Crystal; Symmetry; Case; experiment; Functional; Ionization potential (IP) [eV]
HgTe; -; (110) film, about 7 Å thick; -; LDA; 5.26
(001) pyrite-type germanium dioxide surface; -; 7.1-Å-thick slab; -; HSE06@PBE; 9.28
(100) BiNa3O4 surface; No. 121; 13.1-Å-thick slab; -; GGA-PBE; 5.85
(11-20) wurtzite silver bromide surface; -; 4.4-Å-thick slab; AgBr (Fm-3m): ionisation energy 6 eV (photoemission threshold); LDA; 6.08